First-principles data

crystal; system; functional; result
gaseous BCl2I; -; PBE0-D3(BJ); "central-atom-to-ligand B-Cl distance 1.735 Å; central-atom-to-ligand B-I distance 2.118 Å; intrinsic atomic orbital partial charge on the central boron -0.01 e; q(B) of the central atom from Bader analysis 1.61 e"
gaseous [BCl2(SH)]2; -; PBE0-D3(BJ); "central-atom-to-ligand B-Cl distance 1.791 Å; central-atom-to-ligand B-S distance 1.990 Å; intrinsic atomic orbital partial charge on the central boron -0.04 e; q(B) of the central atom from Bader analysis 1.82 e; distance between the two central atoms 2.637 Å"
gaseous BCl3(PMe3); -; PBE0-D3(BJ); "central-atom-to-ligand B-Cl distance 1.838 Å; central-atom-to-ligand B-P distance 1.958 Å; intrinsic atomic orbital partial charge on the central boron -0.10 e; q(B) of the central atom from Bader analysis 1.78 e"
the transition state of the gas-phase addition WOCl4 + BCl3 → W(BCl2O)Cl5; singlet path, step 1 of 2; ωB97X-D3(BJ); "B-Cl bond length (bond that breaks during the reaction) 1.82 Å; boron-chlorine bond order from Mayer analysis for the bond that the reaction breaks 1.05; r(W–Cl) for the bond made in the reaction 2.78 Å; Mayer bond order of the W–Cl bond formed in the reaction 0.31; r(B–O) for the bond made in the reaction 2.12 Å; Mayer bond order of the B–O bond formed in the reaction 0.24"
gaseous BCl(AsH3)⁺; doublet, cation of: (arsine)chloroboron; ωB97X-D3(BJ); "r(B-Cl) 1.664 Å; r(B-As) 2.052 Å; ∠As–B–Cl 126 deg"
gaseous BCl2(SMe); name: dichloro(methanethiolato)borane; ωB97X-D3(BJ); "distance from central B to ligand Cl 1.751 Å; r(B-S) 1.774 Å; angle subtended at B by two Cl atoms 119 deg; Cl-B-S bond angle (min.) 118 deg; largest ∠Cl–B–S 123 deg"
gaseous BCl2(StBu)⁺; doublet, cation of: (tert-butanethiolato)dichloroborane; ωB97X-D3(BJ); "distance from central B to ligand Cl 1.705 Å; r(B-S) 1.886 Å; angle subtended at B by two Cl atoms 128 deg; Cl-B-S bond angle (min.) 115 deg; largest ∠Cl–B–S 117 deg"
transition state for the gas-phase ligand-exchange reaction PtCl₂(CO)₂ + BH₃ → PtHCl(CO)₂ + BH₂Cl; singlet path; ωB97X-D3(BJ); "d(B–Cl) of the forming bond 2.00 Å; Mayer bond order between the bond-forming B and Cl atoms 0.68"
the reactant complex of the gas-phase protolysis BCl3 + HCOOH → BCl2OCHO + HCl; singlet; ωB97X-D3(BJ); "B-Cl bond length (bond that breaks during the reaction) 1.87 Å; boron-chlorine bond order from Mayer analysis for the bond that the reaction breaks 1.03; H-O bond length (bond that breaks during the reaction) 1.00 Å; hydrogen-oxygen bond order from Mayer analysis for the bond that the reaction breaks 0.84; r(B–O) for the bond made in the reaction 1.58 Å; Mayer bond order of the B–O bond formed in the reaction 0.74"
gaseous BCl(NMe2); name: chloro(dimethylamido)boron; ωB97X-D3(BJ); "r(B-Cl) 1.758 Å; r(B-N) 1.379 Å; ∠Cl–B–N 126 deg"
gaseous BCl(NMe2)⁻; singlet, anion of: chloro(dimethylamido)boron; ωB97X-D3(BJ); "r(B-Cl) 1.960 Å; r(B-N) 1.439 Å; ∠Cl–B–N 107 deg"
gaseous BCl3(PH3); -; PBE0-D3(BJ); "central-atom-to-ligand B-Cl distance 1.824 Å; central-atom-to-ligand B-P distance 1.991 Å; intrinsic atomic orbital partial charge on the central boron -0.06 e; q(B) of the central atom from Bader analysis 1.87 e"
an intermediate of the gas-phase ligand exchange Ni(tmeda)Cl2 + BH3 → NiH(tmeda)Cl + BH2Cl; "triplet, with both the old and the new bonds; tmeda: tetramethylethylenediamine"; ωB97X-V; "r(B–Cl) for the bond made in the reaction 1.98 Å; Mayer bond order of the B–Cl bond formed in the reaction 0.69"
gaseous BCl2(NHMe); -; PBE0-D3(BJ); "central-atom-to-ligand B-Cl distance 1.762 Å; central-atom-to-ligand B-N distance 1.383 Å; intrinsic atomic orbital partial charge on the central boron 0.24 e; q(B) of the central atom from Bader analysis 2.13 e"
the gas-phase addition MoOF4 + BCl3 → Mo(BCl2O)ClF4; -; ωB97X-D3(BJ); "B–Cl distance in the product (broken bond) 3.74 Å; BO_Mayer(B–Cl) of the broken bond in the product 0.00; new Mo–Cl bond length in the product 2.26 Å; BO_Mayer(Mo–Cl) of the new bond in the product 1.17; new B–O bond length in the product 1.36 Å; BO_Mayer(B–O) of the new bond in the product 1.17"
the transition state of the gas-phase ligand exchange BCl3 + Al(C2H5)3 → BCl2CH2CH3 + Al(C2H5)2Cl; singlet path; ωB97X-D3(BJ); "B-Cl distance (breaking bond) 1.81 Å; Mayer bond order for the B-Cl bond being cleaved 1.06; Al-C distance (breaking bond) 2.00 Å; Mayer bond order for the Al-C bond being cleaved 0.89; d(B–C) of the forming bond 2.57 Å; Mayer bond order between the bond-forming B and C atoms 0.17"